First-principles data

Compound  Space group  Case  Functional  Remark  Result
GaMe3 adsorbed on Si(100)-(2×1), with one H on each dimer atom  -  coverage 0.85 × 10¹⁴ cm⁻², molecular state  HSE06-D3//r2SCAN+rVV10  not checked against measurements; at best metastable, as a reacted form is lower in r2SCAN+rVV10  adsorption energy, negative when adsorption is favourable -0.58 eV
amorphous In2O3  -  O atom (bonded to 4 In; 3.64 Å from the defect) at an O vacancy (charge +2; the missing O was bonded to 3 In; nearest metals In at 2.4 Å, In at 2.6 Å, In at 2.8 Å, In at 3.8 Å and In at 3.9 Å)  LAK on r2SCAN geometries  such values missed their lab check; a learned potential made the glass  C_Q (e²qQ/h) of ¹⁷O -2.56 MHz
zinc-blende aluminium phosphide  -  point defect H_P, uncharged, H shifted off its lattice site, akin to an interstitial next to a vacancy, 1E20 defects per cm³  r2SCAN + T-matrix and Boltzmann transport  this method missed its lab check  average rate of phonon scattering by defects at 1 THz 0.65 ns⁻¹; average rate of phonon scattering by defects at 1.5 THz 4.8 ns⁻¹; average rate of phonon scattering by defects at 2 THz 34 ns⁻¹; average rate of phonon scattering by defects at 3 THz 100 ns⁻¹; average rate of phonon scattering by defects at 4 THz 91 ns⁻¹; average rate of phonon scattering by defects at 6 THz 100 ns⁻¹
a-In-Zn-O (cation ratio In:Zn = 1:2)  -  Zn atom (neighbours O at 1.91, 1.92 and 1.96 Å; H at 1.78 Å; nearest metal In at 2.97 Å; 1.78 Å from the defect) at an O vacancy holding two H (charge 0; as two H on metals; the missing O was bonded to 2 In and 2 Zn; nearest metals Zn at 1.9 Å, In at 2.1 Å, In at 2.2 Å, Zn at 3.0 Å and Zn at 3.3 Å)  DFT-r2SCAN  such values missed their lab check; a learned potential made the glass  ⁶⁷Zn NQCC (C_Q) 22.6 MHz; EFG asymmetry parameter η 0.66
antiparallel bilayer of MoSe2 midway between AbA BaB and AbA CbC stacking  -  sites labeled bottom to top, uppercase for anions and lowercase for cations  optB86b-vdW  not checked against measurements; sensitive to the choice of valence shells  total energy minus that of the AbA BaB stacking sequence 24.57 meV per unit cell; interlayer distance between facing atomic planes 3.319 Å
amorphous SiO₂ surface with an OH density of 4.1 nm⁻²  -  reaction ethanedithiol → C2H5S2* + H* (by S-H scission, opening one of the surface's Si-O bonds; ethanedithiol = 1,2-ethanedithiol), surface cell area 1.45 nm², p = 10 Pa  transition-state theory on rev-vdW-DF2//r2SCAN+rVV10  this method missed its lab check on sticking probabilities; one patch of a glass that a learned potential made; the slab has a lower form  Arrhenius activation energy Ea with the adsorbed state as initial state, T = 250 °C 1.40 eV; log10 k_fwd (k_fwd in s⁻¹, adsorbed reactant) at 250 °C -1.9; base-10 logarithm of the reverse rate coefficient in s⁻¹ at 250 °C 5.0; base-10 logarithm of the per-site forward rate in s⁻¹ at 250 °C, assuming no reverse reaction -6.5
amorphous InGaZnO₄ quenched at 270 K/ps  -  O atom (bonded to 1 In, 1 Ga and 2 Zn; 3.59 Å from the defect) at an O vacancy (charge +2; the missing O was bonded to 1 In and 2 Ga; nearest metals Ga at 2.1 Å, In at 2.2 Å, Ga at 2.4 Å, Zn at 3.0 Å and Ga at 3.0 Å)  DFT-r2SCAN  not checked against measurements; a learned potential made the glass; includes a lasting rearrangement of the glass; without the cell's charged background, about 0.2 eV higher per unit of positive charge; with the core hole its sign may differ  initial-state contribution to the O 1s binding energy shift from the average over O atoms in the defect-free film 0.17 eV; O 1s binding energy shift without final-state effects, relative to the same atom in the absence of the defect 0.02 eV
gas-phase dissociation SnF4(SMe2) → SnF4 + Me2S  -  -  r2SCAN-D4//ωB97X-D3(BJ)  not checked against measurements  BDE(0 K) 1.10 eV
loss of one H atom from adsorbed CHNH₂ to the Ru(0001) surface, leaving CNH₂* and H*  -  -  optB88-vdW//rev-vdW-DF2  the same calculation in rev-vdW-DF2 missed its lab check  forward barrier Ea,fwd, referenced to the adsorbed reactant 0.21 eV
loss of one H atom from adsorbed CH₃N to the Rh(111) surface, leaving CH₂N* and H*  -  -  r2SCAN+rVV10//rev-vdW-DF2  not checked against measurements; the slab's lower magnetic state isn't used  reaction energy for separately adsorbed reactants and products 0.06 eV
the aqueous cleavage of the Ga-O bond of Ga(OH)2(H2O)-OIn(OH)2(H2O) (a cluster model of an oxide of In, Ga, Zn or Sn, such as IGZO or ITO) by HF2⁻  -  3 further explicit waters, etchant at 1 mol/L, a path on which the metal first binds the new group  LC-ωPBE-D3(BJ)/SMD//B3LYP-D4  this method missed its lab check; no saddle was found, so a constrained structure stands in for it; includes the metal's uptake of water; the metal may hold too few waters; forms with a further bridge, which can be much lower, were left out  G(TS3, Ga-O breaking) − ΣG(isolated reactants) at 25 °C -26.2 kJ mol⁻¹
Mn5Si3-type Y₅Si₃  -  r2SCAN-relaxed structure  HSE06 + Boltzmann transport with a constant relaxation time  the same calculation in r2SCAN missed its lab check on Hall coefficients for a constant mean free path  initial slope dρ_H/dB of the ordinary Hall resistivity for B ∥ a at 295 K (negative if electron-like) -14.7 ×10⁻¹⁰ m³/C; low-field ordinary Hall coefficient RH at 295 K for B ∥ c -27.1 ×10⁻¹⁰ m³/C; ordinary Hall effect (OHE) coefficient averaged over orientations at 295 K (weak field, negative for electrons) -18.8 ×10⁻¹⁰ m³/C
beta-gallia  -  point defect Sn_Ga, 4i site, CN = 6 (O), d_avg = 2.00 Å, each μ equal to that of the pure element  rev-vdW-DF2 with HSE06 band edges  not checked against measurements  formation energy (EF = Eg/2) 0.24 eV; defect charge state q (EF at midgap) 1 e
Cl in place of one Si atom 4.2 Å below the Si-terminated TaSi2(10-12) surface  -  -  RPBE on rescaled rev-vdW-DF2 geometries  the same calculation in rev-vdW-DF2 missed its lab check on pure metals  substitutional formation energy E_f (μ_Cl from gaseous HCl minus 1/2 H₂, μ_Si from bulk solid Si) 3.92 eV
R3m InGaZnO₄ with 11.1% of the Zn atoms replaced by Nb (1.4×10²¹ cm⁻³)  -  ordered uncharged dopants in a crystal with separate gallium and zinc layers, r2SCAN-optimized lattice of the undoped material, spin-orbit effects ignored  DFT-r2SCAN  not checked against measurements  root-mean-square matrix element for electron scattering by dopants, multiplied by the cell volume, at wavevector transfer 0.73 Å⁻¹ and 1.51 eV from the band edge 11 eV Å³
CH3C(CH2)OH adsorbed on Mo(110)  -  -  rev-vdW-DF2  this method missed its lab check on binding energies  free energy of adsorption with harmonic vibrational contributions at 200 °C and 10 Pa -0.57 eV; free energy of adsorption with harmonic vibrational contributions at 300 °C and 10 Pa -0.28 eV; free energy of adsorption with harmonic vibrational contributions at 400 °C and 10 Pa 0.00 eV
beta-Si3N4  P63/m  interstitial N, charge 0, spin 1/2, about Cs symmetry, nucleus: N with 1 N at 1.31 Å and 2 Si at 1.70 to 1.75 Å, part of the defect, 1.31 Å from the atom with the most spin  PBEsol on HSE06 geometries  -  ¹⁴N isotropic hyperfine coupling constant 6.28 MHz; b(¹⁴N) in A∥ = a + 2b 18.9 MHz; N↑ − N↓ in the atom's Voronoi cell 0.357 electrons
HfO₂ in the tetragonal P42/nmc structure with La replacing 12.5% of the cations, charge-balanced by vacancies on 3.12% of the O sites  -  Hf₂₈La₄O₆₂ SQS supercell, one configuration, matched to the polar phase's (001) plane at -2% biaxial strain, own lowest-energy orientation  DFT-r2SCAN  not checked against measurements; the tetragonal cell is distorted, and is tetragonal only on average  tr(ε∞)/3 4.65
decomposition of the NH adsorbate to H and N adatoms on iridium (211)  -  -  RPBE//rev-vdW-DF2  -  forward barrier Ea,fwd, referenced to the adsorbed reactant 1.27 eV
gas-phase dissociative ionization e⁻ + Ir(C5Me5)(C2H4)2 → Ir(C2H4)2⁺ + C5Me5 + 2 e⁻  -  -  B2GP-PLYP-D3(BJ)//ωB97X-D3(BJ)  not checked against measurements; a ground state's spin is unsure  thermochemical onset at 0 K 11.72 eV
amorphous TiO₂ surface with an OH density of 4.1 nm⁻²  -  reaction O-H* + Ti(NMe2)4 → O-Ti(NMe2)3* + HNMe2 (Ti(NMe2)4 = tetrakis(dimethylamido)titanium) at a full inhibitor layer of aniline (bound by aniline + OH* → C6H6N* + H2O; 2.7 per nm²), A = 1.46 nm² per cell  r2SCAN+rVV10  one patch of a glass that a learned potential made  net Bader charge of the reacting O atom at the TS -1.17 e; net Bader charge of the reacting H atom at the TS 0.57 e; net Bader charge of the reacting Ti atom at the TS 2.14 e; net Bader charge of the reacting N atom at the TS -1.20 e
supported Mo_3 cluster on bare NiAl(110)  -  most favorable adsorption geometry found, cluster unreacted with the surface  r2SCAN+rVV10  this method missed its lab check; rests on an intact structure that is metastable against reacting with the surface  energy released per atom when isolated adatoms aggregate into the cluster (positive if exothermic) 1.18 eV; single-atom removal energy, referenced to an isolated adatom on the surface 1.76 eV; energy per atom relative to the bulk metal 1.98 eV; energy released per atom on forming the adsorbed cluster from free gas-phase atoms (positive if exothermic) 4.01 eV
monoclinic hafnium dioxide  -  point defect V_O, charge +1, spin 1/2, on the O site with 3 Hf at a mean 2.08 Å, about C1 symmetry, nucleus: Hf with 7 O at 2.04 to 2.24 Å, 6.25 Å from the atom with the most spin  DD-PBE0 on HSE06 geometries  hardly checked against measurements for such a metal; the orbital term is left out, and may be large; the isotropic part lacks core polarization  ¹⁷⁷Hf Fermi contact hyperfine interaction 11.2 MHz; dipolar ¹⁷⁷Hf hyperfine coupling constant T (A∥ = a_iso + 2T) 0.48 MHz
formation of a rearranged SiH₂(CF₃)⁺ ion via e⁻ + SiH₃(CF₃) → SiH₂(CF₃)⁺ + H + 2e⁻ in the gas phase  -  -  CCSD(T)//ωB97X-D3(BJ)  not checked against measurements  thermochemical onset at 0 K 10.61 eV
near-interface Si dangling bond backed by three O, SiO₂ on Si(110)  -  depth in a-SiO₂ = 4.3 Å, relative to interface 2  DFT-HSE06  one site in one model  spin-only total magnetic moment of the supercell, charge state -1 0.00 μ_B; shortest bond length of the Si atom, to O, charge state -1 1.694 Å; partial charge of the silicon atom from intrinsic atomic orbitals, charge state -1 0.83 e
H-covered Si(001)-2×1  -  reaction H* + H* → H2(g) (recombinative desorption) at neighbouring atoms of two dimers in one row (Ge-H and Ge-H), 2.36 nm² cell  rev-vdW-DF2//r2SCAN+rVV10  r2SCAN+rVV10 missed its lab check on barriers  E_act 1.37 eV; Eb,rev referenced to the adsorbed products -0.09 eV; ΔE‡_overall, largest rise from any state to a subsequent one, desorption step included 1.54 eV
amorphous In-Ga-Zn oxide (In:Ga:Zn = 2:2:1)  -  O atom (neighbours Zn at 1.91 Å (which has 4 O), Ga at 1.95 Å (6 O), Ga at 1.97 Å (4 O); 2.42 Å from the defect) at interstitial H (charge -1; as H on metal; nearest metals In at 1.8 Å, Ga at 1.9 Å, Zn at 3.3 Å, In at 3.4 Å and In at 3.4 Å)  r2SCAN ΔSCF  not checked against measurements; a learned potential made the glass; usually not the lowest form at this charge; includes a lasting rearrangement of the glass; without the cell's charged background, about 0.2 eV higher per unit of positive charge  O 1s core-level binding energy shift relative to the O average in the defect-free film -0.52 eV
amorphous MoO₃ slab with a surface OH density of 4.1 per nm², modeling the native oxide on molybdenum  -  reaction OH* + Hacac → acac* + H2O (Hacac = acetylacetone (enol)), A = 1.46 nm² per cell  r2SCAN+rVV10  one patch of a glass that a learned potential made  net Bader charge of the reacting Mo atom at the TS 2.77 e; net Bader charge of the reacting H atom at the TS 0.66 e
titanium on hafnium's site in a stack of monoclinic HfO₂(001) sandwiched between TiN(111) electrodes  -  2.8 Å from the outermost electrode plane at interface 1, site bonded to 6 O, 6.3×10¹³ cm⁻²  DFT-r2SCAN  one site in one model  number of electrons the electrode gains from the defect, from Bader analysis -0.12; length of the shortest bond formed by the Ti atom, with O 1.99 Å; Bader charge of the Ti atom 1.91 e
a-In–Ga–Zn–O with cation ratio In:Ga:Zn = 2:3:1  -  Ga atom (bonded to 4 O; 2.35 Å from the defect) at interstitial H (charge +1; as a hydroxyl; nearest metals Ga at 2.4 Å, In at 2.6 Å, In at 2.9 Å, Zn at 3.0 Å and Ga at 3.1 Å)  HSE06 on r2SCAN geometries  such values missed their lab check; a learned potential made the glass; includes a lasting rearrangement of the glass  NQCC C_Q for Ga-71 17.5 MHz
BuSH adsorbed on bare RuAl(110)  -  coverage 1.00 × 10¹⁴ cm⁻², molecular state  vdW-DF2  the same calculation in r2SCAN+rVV10 missed its lab check; at best metastable, as a reacted form is lower in r2SCAN+rVV10  adsorption energy, negative when adsorption is favourable -0.88 eV
amorphous In-Ga-Zn oxide (In:Ga:Zn = 3:1:2)  -  Ga atom (bonded to 4 O; 3.51 Å from the defect) at an O vacancy holding one H (charge +1; as H on metal; the missing O was bonded to 1 In and 3 Zn; nearest metals Zn at 2.0 Å, In at 2.1 Å, Zn at 2.4 Å, Zn at 2.5 Å and Zn at 3.4 Å)  DFT-r2SCAN  not checked against measurements; a learned potential made the glass; without the cell's charged background, about 0.2 eV higher per unit of positive charge; with the core hole its sign may differ  initial-state contribution to the Ga 1s binding energy shift from the average over Ga atoms in the defect-free film -0.25 eV; Ga 1s binding energy shift without final-state effects, relative to the same atom in the absence of the defect 0.06 eV